Simulation summary

## vacant four-coordinate lattice site next to Mg in Y$_{2}$O$_{3}$ at a chemical potential offset Δμ(O) = −4.5 eV
VASP (PBEsol, Makov-Payne) results
remark: Fermi level 2 eV below the conduction edge
formation energy: 1.91 eV

## GaSe:Cd ([Cd] = 10^18.05 cm⁻³, growth temperature 900 °C, anion share 1)
VASP (PBEsol with hybrid band edges) results
log₁₀(p/cm⁻³): 16.61
log10 of the compensating charge concentration in cm⁻³: 17.47
supersaturation in energy terms: 0.0438 eV

## ThSnF6 (P21)
r²SCAN results
ΔH$_{f}$: -3.66 eV atom⁻¹

## tetragonal BaLaIr$_{4}$Sn$_{4}$ (P4mm)
GGA-PBE results
average volume per atom: 23.0 Å3/atom

## orthorhombic Cs$_{2}$ZrO$_{3}$ (cesium zirconate) (Cmcm), O interstitial
r²SCAN results
binding energy E$_{b}$ of one inserted O atom: 0.15 eV
ΔV on adding one O atom: 9.1 Å³
ΔM$_{tot}$ of the cell on adding one O atom: 0.00 μ_B

## rhombohedral CsCuCl$_{2}$ (R$\bar{3}$m), nonmagnetic calculation
r2SCAN+rVV10 results
calculated density: 3.61 g/cc
atomisation energy per atom: 3.32 eV atom⁻¹

## potassium manganate(VII) (Pnma, no. 62)
r2SCAN+U results
theoretical smallest direct band-gap energy E$_{g}$,dir: 2.28 eV

## SiC: 4H-SiC with 1 C, 1 N and 1 O added, and 2 Si removed, structure de695f
Our DFT code (PBEsol) results
energy relative to the starting structure: 0.86 eV

## ⅓ H + ⅓ OH + ⅓ SH on Si(111) at −2% strain
GGA-PBEsol results
E$_{graft}$: -0.347 eV per site

## monoclinic Sr$_{2}$Ir$_{2}$Al (C2/c)
GGA-PBE results
average volume per atom: 23.5 Å3/atom

## cubic perovskite strontium hafnium sulfide(110) surface
r²SCAN results
surface energy σ: 0.36 J/m²

## BaIr2 (Fd-3m), (111) surface
GGA-PBE results
surface energy σ: 0.61 J/m²